Calculated properties

crystal  symmetry  case  functional  result
Sc2InS  R-3m  +1.5% uniaxial strain along [1-100]  PET-MAD-S 1.6 (machine-learned potential)  volume per atom 21.0 Å³ per atom
trigonal ordered Cd₀.₅Zn₀.₅Se  P3m1  -  PBEsol+D3  lowest zone-centre optic mode frequency (negative when imaginary) 29.79 1/cm